Calculated properties

HSE06 gives a vacancy–carbon defect pair (V_O–C_O) in baddeleyite (zirconium oxide) (charge +1, spin 1/2, on the O site with 4 Zr at a mean 2.21 Å and the O site with 3 Zr at a mean 2.09 Å, about C1 symmetry, nucleus: Zr with 5 O at 2.05 to 2.18 Å and 1 C at 2.18 Å, 2.18 Å from the atom with the most spin) (remark: this charge is never the stable one; the isotropic part lacks core polarization) an anisotropic component (A∥ − A_iso)/2 of the ⁹¹Zr hyperfine tensor of -4.74 MHz.
PBEsol on HSE06 geometries predicts that La on Zr's site in HfZrO4 [Pc] (polar orthorhombic phase, Hf and Zr in alternate (001) planes, charge +1, spin 1, about C1 symmetry, nucleus: Zr with 7 O at 2.02 to 2.28 Å, 6.76 Å from the atom with the most spin) (remark: a lower, rearranged state exists; the defect's images may have set the spin's place; the isotropic part lacks core polarization) has an anisotropic component (A∥ − A_iso)/2 of the ⁹¹Zr hyperfine tensor of -0.46 MHz.